Simulation summary

formula  space group  case  method  remark  result
Ta₅Ag₃  C2/m, no. 12  -  LAK  -  electronic DOS in a window of about ±0.2 eV centered on the Fermi energy 0.794 states/eV per atom
CaCuO₂  P2₁/m, no. 11  P = 2 GPa  OFR2  -  electronic DOS in a window of about ±0.2 eV centered on the Fermi energy 0.236 states/eV per atom
MnAu₆Zn  C2/m, no. 12  -  LDA+SOC  -  electronic DOS in a window of about ±0.2 eV centered on the Fermi energy 0.394 states/eV per atom; largest single-site spin moment (m_max) 3.753 μ_B; maximum on-site orbital magnetic moment (absolute value) 0.018 μ_B
Hf₅Au₃  P4/mmm, no. 123  -  r²SCAN  -  electronic DOS in a window of about ±0.2 eV centered on the Fermi energy 0.634 states/eV per atom
CoCu3Pt4  P4/mmm  -  r²SCAN  -  electronic DOS in a window of about ±0.2 eV centered on the Fermi energy 0.704 states/eV per atom; degree of spin polarisation around E_F -27.55 %; largest single-site spin moment (m_max) 2.225 μ_B
ordered NiGe₀.₅Si₀.₅  Pmc2₁, no. 26  -  rSCAN  doubtful: the k-mesh, or the interpolation on it, may be too coarse  electronic DOS in a window of about ±0.2 eV centered on the Fermi energy 0.280 states/eV per atom
K2HfTaO6  P4/mmm  -  MS-PBEl  -  electronic DOS in a window of about ±0.2 eV centered on the Fermi energy 0.546 states/eV per atom
ordered Si₀.₅Sn₀.₅  Pm3̄m, no. 221  -  PBEsol  -  electronic DOS in a window of about ±0.2 eV centered on the Fermi energy 0.534 states/eV per atom; ⟨v_F⟩ 13.65 10⁵ m/s; relative energy vs. the P3m1 polymorph 235.7 meV/atom
Pt₂Co₂GeSi₃  Pm, no. 6  +5.4% shear, axes [001] and [010]  PBEsol+SOC  -  electronic DOS in a window of about ±0.2 eV centered on the Fermi energy 0.254 states/eV per atom
ordered PtIn₀.₇₅Ga₀.₂₅  I4/mmm, no. 139  -  PBEsol  -  electronic DOS in a window of about ±0.2 eV centered on the Fermi energy 0.393 states/eV per atom
Sc₂Nb₂Fe₂SiGe₃  Cm, no. 8  -  HSE06  -  electronic DOS in a window of about ±0.2 eV centered on the Fermi energy 0.446 states/eV per atom
Lu₃ScGe₄  Cm, no. 8  -  PBEsol  -  electronic DOS in a window of about ±0.2 eV centered on the Fermi energy 0.446 states/eV per atom